According to r2SCAN+rVV10, the band of the Hf-N stretch of N bonded to two C and Hf (mixed with the skeletal bend at N bonded to two C and Hf; one mode per cell) at the reacting site after the step O-H* + O-Hf(C5H5)(NMe2)2* → (O)2Hf(C5H5)(NMe2)* + HNMe2 (earlier: HfCp(NMe2)3 binds at O-H and loses NMe2 as HNMe2) on a-SiO2 with 4.1 surface OH sites per nm² (1.5 nm² cell) (remark: one small patch, and a learned potential made the glass; the product may have lower forms; less sure, as it couples to atoms that were held) has a share of the named motion in the band of 46 %.
According to r2SCAN+rVV10, the band of the wag of NH2 bonded to Si (one mode per cell) on amorphous Si3N4 with 4.3 NH2 and 4.3 NH per nm² (1.2 nm² cell) (remark: one small patch, and a learned potential made the glass; less sure, as it couples to atoms that were held) has a share of the named motion in the band of 71 %.